Simulation summary

r²SCAN predicts that a defect pair of a substitutional tin impurity at the gallium site and a substitutional lithium impurity at the gallium site (Sn_Ga–Li_Ga) in wurtzite GaN (P63mc) (in its lowest form at each charge) (remark: not checked against measurements) has an acceptor ionization energy (0/−) of 0.44 eV, a pressure derivative of the (0/-1) level position above the valence-band maximum of -3 meV/GPa and a pressure dependence of the (0/-1) level depth below EC, d(EC − ET)/dP of 39 meV/GPa.
r²SCAN predicts that a defect pair of a substitutional strontium impurity at the hafnium site and a substitutional carbon impurity at the oxygen site (Sr_Hf–C_O) in HfO2 (Pca21) (in its lowest form at each charge) (remark: not checked against measurements) has an acceptor ionization energy (0/−) of 2.44 eV, a pressure derivative of the (0/-1) level position above the valence-band maximum of 15 meV/GPa and a pressure dependence of the (0/-1) level depth below EC, d(EC − ET)/dP of -4 meV/GPa.